Calculated properties

According to r2SCAN on r2SCAN+rVV10 geometries, one N2 molecule in glassy MgAl2O4 (at one cell's bottleneck, in a ring of 3 Al, 3 Mg and 6 O atoms, centred 1.55 Å from the nearest atom of the undisturbed glass, closest contact N to Mg 2.11 Å) (remark: not checked against measurements; a learned potential made the glass; bonds of the glass change; a lower path may be missing) has an activation energy for permeation, from the gas phase to the top of the easiest path through the glass of 4.08 eV and a bottleneck energy of the easiest diffusion path through the glass, relative to the most stable site of 2.83 eV.

According to r2SCAN on r2SCAN+rVV10 geometries, one He atom in glassy Na2Si2O5 (remark: not checked against measurements; a learned potential made the glass; in some cells the top is approximate, as no saddle converged) has a median activation energy of permeability for 5 model cells (peak of the lowest-barrier path across the glass, gas-phase reference) of 0.63 eV and a median migration energy E_m of 5 model cells (deepest site to the peak of the lowest-barrier path across the glass) of 0.61 eV.

According to rev-vdW-DF2 on r2SCAN+rVV10 geometries, one He atom in a-SiO_x with x = 1.5 (simulation cell: Si44O66) (remark: not checked against measurements; the glass is a bond-switching model) has a median activation energy of permeability for 5 model cells (peak of the lowest-barrier path across the glass, gas-phase reference) of 0.21 eV and a median migration energy E_m of 5 model cells (deepest site to the peak of the lowest-barrier path across the glass) of 0.27 eV.

According to r2SCAN+rVV10, one triplet O2 molecule in amorphous TiO2 (remark: not checked against measurements; a learned potential made the glass; the search can miss sites where the gas takes an electron or reacts; in some cells what the saddle joins is unconfirmed, or the gas is partly an ion, which semilocal DFT favours, or some of the gas's spin passes to the glass, or the barrier is only a lower bound for its path, or a lower path may be missing, or the top is approximate, as no saddle converged) has a median activation energy of permeability for 5 model cells (peak of the lowest-barrier path across the glass, gas-phase reference) of 3.16 eV, a permeation barrier including zero-point energy, from the gas phase to the top of the easiest path through the glass (median over 5 cells) of 3.21 eV, a median migration energy E_m of 5 model cells (deepest site to the peak of the lowest-barrier path across the glass) of 2.47 eV and a ZPVE-corrected diffusion energy barrier (top of the easiest percolation path through the glass, lowest-energy site taken as zero, median over 5 cells) of 2.48 eV.

At the r2SCAN+rVV10 level, one Xe atom in amorphous Si4O5N2 (at one cell's bottleneck, in a ring of 8 Si, 1 N and 7 O atoms, centred 1.84 Å from the nearest atom of the undisturbed glass, closest contact Xe to O 2.61 Å) (remark: not checked against measurements; a learned potential made the glass) shows an activation energy for permeation, from the gas phase to the top of the easiest path through the glass of 4.99 eV, a bottleneck energy of the easiest diffusion path through the glass, relative to the most stable site of 4.73 eV and a ΔE_ZPE for the barrier to permeation of 0.02 eV.

At the rev-vdW-DF2 on r2SCAN+rVV10 geometries level, one triplet O2 molecule in amorphous La2Si2O7 (at one cell's bottleneck, in a ring of 3 La, 2 Si and 5 O atoms, centred 1.63 Å from the nearest atom of the undisturbed glass, closest contact O to O 2.34 Å) (remark: not checked against measurements; a learned potential made the glass; bonds of the glass change; the search can miss sites where the gas takes an electron or reacts; one of the path's saddles is unconfirmed, so the barrier may be too low; a lower path may be missing) shows an activation energy for permeation, from the gas phase to the top of the easiest path through the glass of 2.03 eV and a bottleneck energy of the easiest diffusion path through the glass, relative to the most stable site of 1.57 eV.

According to r2SCAN on r2SCAN+rVV10 geometries, one HF molecule in glassy GeS2 (at one cell's bottleneck, centred 2.38 Å from the nearest atom of the undisturbed glass, closest contact H to S 2.01 Å) (remark: not checked against measurements; a learned potential made the glass) has an activation energy for permeation, from the gas phase to the top of the easiest path through the glass of 0.05 eV and a bottleneck energy of the easiest diffusion path through the glass, relative to the most stable site of 0.41 eV.

At the PBE0-D3(BJ) on r2SCAN+rVV10 geometries level, one Ne atom in glassy ZrSiO4 (at one cell's bottleneck, in a ring of 2 Zr, 4 Si and 6 O atoms, centred 1.61 Å from the nearest atom of the undisturbed glass, closest contact Ne to O 2.32 Å) (remark: not checked against measurements; a learned potential made the glass) shows an activation energy for permeation, from the gas phase to the top of the easiest path through the glass of 1.35 eV and a bottleneck energy of the easiest diffusion path through the glass, relative to the most stable site of 1.42 eV.

At the r2SCAN+rVV10 level, one He atom in glassy GeSe2 (at one cell's bottleneck, centred 2.58 Å from the nearest atom of the undisturbed glass, closest contact He to Se 2.72 Å) (remark: not checked against measurements; a learned potential made the glass) shows an activation energy for permeation, from the gas phase to the top of the easiest path through the glass of 0.28 eV, a bottleneck energy of the easiest diffusion path through the glass, relative to the most stable site of 0.31 eV and a ΔE_ZPE for the barrier to permeation of 0.04 eV.

At the r2SCAN on r2SCAN+rVV10 geometries level, one CO molecule in amorphous SiC:H dielectric whose H atomic fraction is 42% (represented by Si40C44H60) (at one cell's bottleneck, in a ring of 9 Si and 9 C atoms, centred 1.61 Å from the nearest atom of the undisturbed glass, closest contact C to H 1.85 Å) (remark: not checked against measurements; the glass is a bond-switching model; for the intact gas, which may also react with the glass) shows an activation energy for permeation, from the gas phase to the top of the easiest path through the glass of 2.00 eV and a bottleneck energy of the easiest diffusion path through the glass, relative to the most stable site of 2.10 eV.

At the rev-vdW-DF2 on r2SCAN+rVV10 geometries level, one Ar atom in glassy GeO2 (at one cell's bottleneck, in a ring of 7 Ge and 7 O atoms, centred 1.51 Å from the nearest atom of the undisturbed glass, closest contact Ar to O 2.69 Å) (remark: not checked against measurements; a learned potential made the glass) shows an activation energy for permeation, from the gas phase to the top of the easiest path through the glass of 1.69 eV and a bottleneck energy of the easiest diffusion path through the glass, relative to the most stable site of 1.94 eV.

At the r2SCAN+rVV10 level, one Ar atom in glassy LaAlO3 (at one cell's bottleneck, in a ring of 5 Al and 5 O atoms, centred 1.63 Å from the nearest atom of the undisturbed glass, closest contact Ar to O 2.51 Å) (remark: not checked against measurements; a learned potential made the glass; bonds of the glass change; one of the path's saddles is unconfirmed, so the barrier may be too low) shows an activation energy for permeation, from the gas phase to the top of the easiest path through the glass of 3.28 eV, a bottleneck energy of the easiest diffusion path through the glass, relative to the most stable site of 2.77 eV and a ΔE_ZPE for the barrier to permeation of 0.04 eV.

According to rev-vdW-DF2 on r2SCAN+rVV10 geometries, one N2 molecule in amorphous Al3O3N (remark: not checked against measurements; a learned potential made the glass; for the intact gas, which may also react with the glass; in some cells the gas is partly an ion, which semilocal DFT favours, or one of the path's saddles is unconfirmed, so the barrier may be too low, or a lower path may be missing) has a median activation energy of permeability for 5 model cells (peak of the lowest-barrier path across the glass, gas-phase reference) of 4.94 eV and a median migration energy E_m of 5 model cells (deepest site to the peak of the lowest-barrier path across the glass) of 3.09 eV.

At the rev-vdW-DF2 on r2SCAN+rVV10 geometries level, one triplet O2 molecule in glassy Sc2O3 (at one cell's bottleneck, centred 1.57 Å from the nearest atom of the undisturbed glass, closest contact O to Sc 2.22 Å) (remark: not checked against measurements; a learned potential made the glass; bonds of the glass change; the search can miss sites where the gas takes an electron or reacts; for the intact gas, which may also react with the glass; what the saddle joins is unconfirmed; the gas is partly an ion, which semilocal DFT favours; some of the gas's spin passes to the glass; a lower path may be missing; the top is approximate, as no saddle converged) shows an activation energy for permeation, from the gas phase to the top of the easiest path through the glass of 3.33 eV and a bottleneck energy of the easiest diffusion path through the glass, relative to the most stable site of 1.57 eV.

According to rev-vdW-DF2 on r2SCAN+rVV10 geometries, one N2 molecule in amorphous CaMgSi2O6 (remark: not checked against measurements; a learned potential made the glass; in some cells a lower path may be missing) has a median activation energy of permeability for 5 model cells (peak of the lowest-barrier path across the glass, gas-phase reference) of 2.11 eV and a median migration energy E_m of 5 model cells (deepest site to the peak of the lowest-barrier path across the glass) of 2.07 eV.

According to PBE0-D3(BJ) on r2SCAN+rVV10 geometries, one Xe atom in bond-switching model of amorphous SiO2 at normal density (at one cell's bottleneck, in a ring of 7 Si and 7 O atoms, centred 2.21 Å from the nearest atom of the undisturbed glass, closest contact Xe to O 2.74 Å) (remark: not checked against measurements; the glass is a bond-switching model) has an activation energy for permeation, from the gas phase to the top of the easiest path through the glass of 2.21 eV and a bottleneck energy of the easiest diffusion path through the glass, relative to the most stable site of 2.66 eV.

According to PBE0-D3(BJ) on r2SCAN+rVV10 geometries, one triplet O2 molecule in glassy TiSi2O6 (at one cell's bottleneck, in a ring of 3 Ti, 4 Si and 7 O atoms, centred 2.33 Å from the nearest atom of the undisturbed glass, closest contact O to O 2.46 Å) (remark: not checked against measurements; a learned potential made the glass; the search can miss sites where the gas takes an electron or reacts) has an activation energy for permeation, from the gas phase to the top of the easiest path through the glass of 0.94 eV and a bottleneck energy of the easiest diffusion path through the glass, relative to the most stable site of 0.98 eV.

According to r2SCAN+rVV10, one N2 molecule in glassy MgSiO3 (at one cell's bottleneck, centred 1.22 Å from the nearest atom of the undisturbed glass, closest contact N to Mg 2.15 Å) (remark: not checked against measurements; a learned potential made the glass; bonds of the glass change; counted from a lower form of the glass) has an activation energy for permeation, from the gas phase to the top of the easiest path through the glass of 2.90 eV, a bottleneck energy of the easiest diffusion path through the glass, relative to the most stable site of 3.18 eV and a ΔE_ZPE for the barrier to permeation of 0.08 eV.

At the r2SCAN on r2SCAN+rVV10 geometries level, one He atom in glassy GeSe (at one cell's bottleneck, centred 2.5 Å from the nearest atom of the undisturbed glass, closest contact He to Se 2.78 Å) (remark: not checked against measurements; a learned potential made the glass) shows an activation energy for permeation, from the gas phase to the top of the easiest path through the glass of 0.34 eV and a bottleneck energy of the easiest diffusion path through the glass, relative to the most stable site of 0.33 eV.

According to r2SCAN+rVV10, one N2 molecule in glassy SnO2 (at one cell's bottleneck, centred 1.64 Å from the nearest atom of the undisturbed glass, closest contact N to O 2.26 Å) (remark: not checked against measurements; a learned potential made the glass; for the intact gas, which may also react with the glass; what the saddle joins is unconfirmed; the top is approximate, as no saddle converged) has an activation energy for permeation, from the gas phase to the top of the easiest path through the glass of 3.58 eV, a bottleneck energy of the easiest diffusion path through the glass, relative to the most stable site of 2.69 eV and a ΔE_ZPE for the barrier to permeation of 0.07 eV.

According to r2SCAN on r2SCAN+rVV10 geometries, one Ne atom in glassy Zr2Al2O7 (at one cell's bottleneck, in a ring of 4 Al, 1 Zr and 5 O atoms, centred 1.46 Å from the nearest atom of the undisturbed glass, closest contact Ne to O 2.18 Å) (remark: not checked against measurements; a learned potential made the glass; bonds of the glass change) has an activation energy for permeation, from the gas phase to the top of the easiest path through the glass of 2.89 eV and a bottleneck energy of the easiest diffusion path through the glass, relative to the most stable site of 2.46 eV.

According to rev-vdW-DF2 on r2SCAN+rVV10 geometries, one CO molecule in amorphous As2Se3 (remark: not checked against measurements; a learned potential made the glass; in some cells a lower path may be missing, or one of the path's saddles is unconfirmed, so the barrier may be too low) has a median activation energy of permeability for 5 model cells (peak of the lowest-barrier path across the glass, gas-phase reference) of 0.69 eV and a median migration energy E_m of 5 model cells (deepest site to the peak of the lowest-barrier path across the glass) of 0.79 eV.

According to rev-vdW-DF2 on r2SCAN+rVV10 geometries, one triplet O2 molecule in glassy ZrO2 (at one cell's bottleneck, in a ring of 4 Zr and 4 O atoms, centred 1.43 Å from the nearest atom of the undisturbed glass, closest contact O to O 2.07 Å) (remark: not checked against measurements; a learned potential made the glass; the search can miss sites where the gas takes an electron or reacts; for the intact gas, which may also react with the glass; the gas is partly an ion, which semilocal DFT favours; some of the gas's spin passes to the glass; a lower path may be missing) has an activation energy for permeation, from the gas phase to the top of the easiest path through the glass of 3.50 eV and a bottleneck energy of the easiest diffusion path through the glass, relative to the most stable site of 2.74 eV.

According to r2SCAN+rVV10, one N2 molecule in a-SiO_x with x = 1.75 (simulation cell: Si40O70) (remark: not checked against measurements; the glass is a bond-switching model) has a median activation energy of permeability for 5 model cells (peak of the lowest-barrier path across the glass, gas-phase reference) of 0.98 eV, a permeation barrier including zero-point energy, from the gas phase to the top of the easiest path through the glass (median over 5 cells) of 1.03 eV, a median migration energy E_m of 5 model cells (deepest site to the peak of the lowest-barrier path across the glass) of 1.29 eV and a ZPVE-corrected diffusion energy barrier (top of the easiest percolation path through the glass, lowest-energy site taken as zero, median over 5 cells) of 1.33 eV.

According to PBE0-D3(BJ) on r2SCAN+rVV10 geometries, one Ar atom in amorphous Ga2O3 (at one cell's bottleneck, centred 1.81 Å from the nearest atom of the undisturbed glass, closest contact Ar to O 2.50 Å) (remark: not checked against measurements; a learned potential made the glass; bonds of the glass change; what the saddle joins is unconfirmed; a lower path may be missing; the top is approximate, as no saddle converged) has an activation energy for permeation, from the gas phase to the top of the easiest path through the glass of 5.01 eV and a bottleneck energy of the easiest diffusion path through the glass, relative to the most stable site of 3.92 eV.

According to PBE0-D3(BJ) on r2SCAN+rVV10 geometries, one Ar atom in hydrogenated amorphous silicon (a-Si:H) containing 10% hydrogen (H12Si108 supercell) (at one cell's bottleneck, in a ring of 11 Si atoms, centred 2.18 Å from the nearest atom of the undisturbed glass, closest contact Ar to Si 2.61 Å) (remark: not checked against measurements; a learned potential made the glass) has an activation energy for permeation, from the gas phase to the top of the easiest path through the glass of 5.10 eV and a bottleneck energy of the easiest diffusion path through the glass, relative to the most stable site of 5.05 eV.

At the r2SCAN on r2SCAN+rVV10 geometries level, one N2 molecule in amorphous Y2Si2O7 (remark: not checked against measurements; a learned potential made the glass; in some cells a lower path may be missing) shows a median activation energy of permeability for 5 model cells (peak of the lowest-barrier path across the glass, gas-phase reference) of 3.56 eV and a median migration energy E_m of 5 model cells (deepest site to the peak of the lowest-barrier path across the glass) of 2.74 eV.

At the PBE0-D3(BJ) on r2SCAN+rVV10 geometries level, one NO molecule in SiBCN glass (H atomic fraction 8%, model stoichiometry Si28B24N54C8H10) (remark: not checked against measurements; the glass is a bond-switching model; the search can miss sites where the gas takes an electron or reacts; for the intact gas, which may also react with the glass; may be too low, as a cell with no path isn't counted; in some cells what the saddle joins is unconfirmed, or the barrier is only a lower bound for its path, or the top is approximate, as no saddle converged) shows a median activation energy of permeability for 4 model cells (peak of the lowest-barrier path across the glass, gas-phase reference) of 0.85 eV.

At the rev-vdW-DF2 on r2SCAN+rVV10 geometries level, one He atom in glassy Y2O3 (at one cell's bottleneck, in a ring of 3 Y and 3 O atoms, centred 1.68 Å from the nearest atom of the undisturbed glass, closest contact He to O 2.08 Å) (remark: not checked against measurements; a learned potential made the glass; bonds of the glass change) shows an activation energy for permeation, from the gas phase to the top of the easiest path through the glass of 1.49 eV and a bottleneck energy of the easiest diffusion path through the glass, relative to the most stable site of 1.31 eV.

According to r2SCAN+rVV10, one Ne atom in glassy HfAl2O5 (at one cell's bottleneck, in a ring of 3 Al, 1 Hf and 4 O atoms, centred 2.01 Å from the nearest atom of the undisturbed glass, closest contact Ne to O 2.18 Å) (remark: not checked against measurements; a learned potential made the glass; bonds of the glass change) has an activation energy for permeation, from the gas phase to the top of the easiest path through the glass of 2.34 eV, a bottleneck energy of the easiest diffusion path through the glass, relative to the most stable site of 2.15 eV and a ΔE_ZPE for the barrier to permeation of 0.05 eV.